Simulation summary

At the r²SCAN level, an AgPdRhO$_4$(011) slab [#74] (half a plane of Pd termination above Ag, from the bulk band edges) shows an electron affinity χ of 4.34 eV.
At the r2SCAN with HSE06 band edges level, B on Ge's site in Ge3Si13 [P1] (site 1a at 0 0 0, in the growth that favours it most) shows a charge-state 0 formation energy (E$_F$ at the VB maximum) of 1.21 eV and a charge-state -1 formation energy (E$_F$ at the VB maximum) of 1.24 eV.